Calculated properties

- amorphous InGaZnO₄ generated with a cooling rate of 270 K/ps, O atom (bonded to 1 Ga and 3 Zn at 1.84 to 2.17 Å), quenched, defect-free, sample ID 7: r²SCAN with semicore states (remark: such values missed their lab check; a learned potential made the glass) quadrupole coupling C_Q of ¹⁷O -3.62 MHz